According to hybrid DFT (HSE06), tetragonal (P42/nmc) ZrO2 with Dy on 12.5% of the cation sites and compensating vacancies on 3.12% of the O sites (stress-free, one quasi-random Zr28Dy4O62 cell) (remark: not checked against measurements; the tetragonal cell is distorted, and is tetragonal only on average) has a one third of the trace of the optical dielectric tensor of 4.60.
At the B2GP-PLYP-D3(BJ)//ωB97X-D3(BJ) level, the gas-phase DEA reaction ZnBrI + e⁻ → ZnBr + I⁻ (remark: not checked against measurements) shows a reaction threshold energy from thermochemistry at 0 K of 0.28 eV.
At the transition-state theory on HSE06-D3(BJ)//r²SCAN+rVV10 with a ωB97M-V cluster correction level, the reaction PH2C(CH3)3(g) → PHC(CH3)3* + H* (dissociative adsorption) at two bonded surface atoms (bare Si and bare Si) on Si(110) surface with its remaining dangling bonds terminated by H (1.25 nm² cell) (remark: r2SCAN+rVV10 missed its lab check on barriers) shows a log10 k_ads→TS (k in s⁻¹) at 400 °C of 5.6, a log10 k_ads→TS (k in s⁻¹) at 600 °C of 7.3, a log10 k_ads→TS (k in s⁻¹) at 800 °C of 8.4 and a log10 k_ads→TS (k in s⁻¹) at 1000 °C of 9.2.
According to CCSD(T)//PBE0-D3(BJ), the gas-phase reaction Zr(OMe)4(OMe2) → Zr(OMe)4 + Me2O (remark: not checked against measurements) has a bond dissociation enthalpy at 298 K of 48.2 kJ/mol.
According to DFT (PBEsol), manganese diffusing interstitially in anatase TiO2 in I41/amd, No. 141 (path: the lowest for long-range travel, charge +3) (remark: the supercell may bias an open shell's anisotropy; not checked against measurements) has a minimum eigenvalue of ΔPij = Pij(saddle) − ⟨Pij(ground state)⟩, averaged over orientations, P being the elastic dipole tensor (positive for expansion) of -5.5 eV, a middle principal value of the elastic dipole difference between the transition state and the orientational average of the ground state, positive for expansion of 2.6 eV and a highest principal value of the activation elastic dipole tensor (saddle point minus orientation-averaged ground state, positive for expansion) of 4.8 eV.
According to DFT (r2SCAN), oxygen vacancy (V_O) close to the interface between amorphous Al2O3 and amorphous InGa3Zn2O8 (1.2 Å into the amorphous Al2O3 from interface 1, total charge 0, reaction: the O vacancy + H2 → 2 H on its cations) (remark: one path at one site in one model; the products have a lower arrangement; not checked against measurements) has a FS energy referenced to the separated reactants, neutral site and gas-phase H2 of 0.38 eV.
According to transition-state theory on HSE06-D3(BJ)//r²SCAN+rVV10, the reaction [CH2O3S]H* + RuO4 → [CH2O3S]ORuO2(OH)* at a full inhibitor layer of methanesulfonic acid (bound by MeSO3H + NH2* → CH3SO3* + NH3; 3.4 per nm²), less one molecule per cell, on a-Si3N4 with 4.3 NH2/nm² and 4.3 NH/nm² (1.16 nm² cell, gas at 10 Pa) (remark: not checked against measurements; an unconfirmed saddle; its edge-sharing tetrahedra may be unusually reactive; one patch of a glass that a learned potential made; the slab has a lower form; with estimated vibrations) has a log₁₀ of the net reaction rate per surface site (s⁻¹) at 150 °C, side reactions ignored of -6.4, a log₁₀ of the net reaction rate per surface site (s⁻¹) at 250 °C, side reactions ignored of -5.1 and a log₁₀ of the net reaction rate per surface site (s⁻¹) at 350 °C, side reactions ignored of -4.3.
According to r²SCAN-D4//ωB97X-D3(BJ), the gas-phase dissociative electron attachment e⁻ + GaMe2(StBu) → GaMe2⁻ + StBu (remark: not checked against measurements) has a reaction threshold energy from thermochemistry at 0 K of 2.63 eV.
At the harmonic transition-state theory on RPBE//rev-vdW-DF2 level, the reaction AlHCl2* → AlHCl* + Cl* on Ir(111) shows a log10 of the fraction of gas-phase collisions with the surface that lead to reaction at 300 °C of 0.0.
At the transition-state theory on optB88-vdW//r²SCAN+rVV10 (no better than guessing on published processes) level, the initial uptake of (cyclopentadienyl)trimethoxohafnium with no inhibitor on pair of bare Cu(111) and, as its reference, amorphous HfO2 with 6.7 OH/nm² (precursor at 10 Pa) (remark: r2SCAN+rVV10 missed its lab check on sticking probabilities; first steps on ideal surfaces, not a film's selectivity; one patch of a glass that a learned potential made; the limits are for a further step that takes 1 s or no time; this approach missed its lab check on selectivity; uptake on HfO2 may be too high) shows a minimum log10 ratio of the uptake rate on Cu(111) to that on HfO2 at 150 °C of -6.0, a minimum log10 ratio of the uptake rate on Cu(111) to that on HfO2 at 250 °C of -8.6, a minimum log10 ratio of the uptake rate on Cu(111) to that on HfO2 at 350 °C of -10.5, a log10(uptake rate on Cu(111) / uptake rate on HfO2) at 150 °C, upper limit of -4.4, a log10(uptake rate on Cu(111) / uptake rate on HfO2) at 250 °C, upper limit of -5.1 and a log10(uptake rate on Cu(111) / uptake rate on HfO2) at 350 °C, upper limit of -5.5.
At the PBEsol on rescaled r²SCAN geometries level, TiB2 in P6/mmm, No. 191 shows a formation energy of -1.12 eV/atom. As measured, it has a formation enthalpy of -324.1 kJ/mol (hexagonal).
According to hybrid DFT (HSE06), interstitial Cr in rhombohedral BaTiO3 in R3m (remark: a lower state may be missing; this method missed its lab check on levels) has an emission FWHM at 300 K for electron capture in charge state +3 of 0.66 eV.
According to rev-vdW-DF2, PF3 on N/Rh(111) at an N precoverage of 6.0 atoms/nm² (1.01 nm² cell) (remark: the layer rearranges into a lower form than its reference) has a net charge of the adsorbed species by Bader analysis of 0.14 e, a Δφ on adsorption of -0.09 eV and an ω_max of the adsorbate (harmonic) of 849 cm-1.
According to a collision-limit estimate on ωB97M-V//PBE0-D3(BJ), the gas-phase reaction MoF2(OH)3 → MoF2(OH)2 + OH (remark: not checked against measurements) has a log10 of the upper limit to the high-pressure-limit rate constant (s⁻¹) at 200 °C of -17.6, a log10 of the upper limit to the high-pressure-limit rate constant (s⁻¹) at 300 °C of -11.3 and a log10 of the upper limit to the high-pressure-limit rate constant (s⁻¹) at 400 °C of -6.8.
According to transition-state theory on r²SCAN-D4//ωB97M-V, the gas-phase reaction Mo(NtBu)2(NMe2)2 + SiH4 → Mo(NtBu)2H(NMe2) + SiH3(NMe2) (remark: not checked against measurements; a lower saddle may have been missed) has a lg(k′/s⁻¹) at 200 °C and 100 Pa coreactant partial pressure, pseudo-first-order of -3.8, a lg(k′/s⁻¹) at 300 °C and 100 Pa coreactant partial pressure, pseudo-first-order of -2.9 and a lg(k′/s⁻¹) at 400 °C and 100 Pa coreactant partial pressure, pseudo-first-order of -2.3.
According to ωB97M-V without VV10//ωB97X-D3(BJ), gaseous Rh(Me-amd) (name: (N,N'-dimethylacetamidinato)rhodium) (remark: a ground state's spin is unsure) has a molecular dipole moment of 1.42 D.